rhombohedral MgTiCl6 in R-3 by GW (G0W0 from PBE) -> calculated lowest direct bandgap 4.085 eV
α-SrSiO3, (010) plane strained biaxially by -1.5%, remaining dimensions unchanged by HSE06 -> calculated lowest direct bandgap 6.606 eV